[LDA (VWN)] Nb1 S8 Sn3 (P-3m1) (remark: doubtful: it includes the strain energy of another functional's geometry): mixing energy relative to SnS2 and NbS2 in the P-3m1 structure = 72.75 meV per atom